compound	space group	method	remark	mixing enthalpy with respect to F-43m CuCl and F-43m CuBr [meV atom⁻¹]
ordered CuBr0.5Cl0.5	P-4m2	HSEsol	doubtful: it includes the strain energy of another functional's geometry	4.451